Calculated properties

Within PBEsol, wurtzite MgTe (P63mc) is found to have a mean electronic relative permittivity of 5.565, a long-wavelength refractive index (mean over directions) of 2.359 and a birefringence (extraordinary less ordinary index) of 0.026.
1T-titanium diselenide (under biaxial strain of -0.75% in the (0001) plane) was studied in PBE+D2, where its density of states within about 0.2 eV of the Fermi level equals 0.316 states/eV per atom and its mean Fermi velocity equals 4.361 10⁵ m/s.